DFT results

## amorphous In-Zn-O with In:Zn = 2:1, In atom (with a share of the trapped electrons; neighbours O at 2.20, 2.23, 2.25 and 2.28 Å; nearest metal Zn at 2.56 Å; 2.7 Å from the defect) at interstitial H (charge -1; as a hydroxyl; nearest metals Zn at 2.5 Å, Zn at 2.7 Å, In at 2.7 Å, In at 3.0 Å and In at 3.0 Å)
LAK ΔSCF on r2SCAN geometries results
remark: not checked against measurements; a learned potential made the glass; the structure isn't a minimum in HSE06; it may ionize in a larger cell; metals trap two of the electrons, and in HSE06 such forms are almost never as stable as charge +1; includes a lasting rearrangement of the glass; without the cell's charged background, about 0.2 eV higher per unit of positive charge
core-level In 3d binding-energy shift (relative to its element's mean in the defect-free film): -0.38 eV

## amorphous phase of In-Ga-Zn-O with 5:1:6 cation stoichiometry, In atom (with a share of the trapped electrons; neighbours O at 2.06, 2.13, 2.25 and 2.27 Å; nearest metal Zn at 3.18 Å; 1.96 Å from the defect) at an O vacancy with one H 3.2 Å away (charge -1; as H on metal; the missing O was bonded to 1 In, 1 Ga and 1 Zn; the metals nearest to the vacant site are In at 1.7 Å, In at 2.0 Å, In at 2.3 Å, Zn at 2.3 Å and Zn at 3.7 Å)
HSE06 ΔSCF on r2SCAN geometries results
remark: not checked against measurements; a learned potential made the glass; the structure isn't a minimum in HSE06; metals trap two of the electrons, and in HSE06 such forms are almost never as stable as charge +1; without the cell's charged background, about 0.2 eV higher per unit of positive charge
core-level In 3d binding-energy shift (relative to its element's mean in the defect-free film): -0.41 eV